Calculated properties

Within ωB97M-V//ωB97X-D3(BJ), the gas-phase dissociation InMe(dmp)⁻ → InMe + dmp⁻ (dmp: 3-dimethylaminopropyl) (remark: not checked against measurements) is found to have a 0 K dissociation energy of 2.36 eV.
Within r²SCAN, the Σ29 (423)[11-2] symmetric tilt grain boundary in fcc Cu is found to have a closest Cu-Cu approach of 2.33 Å.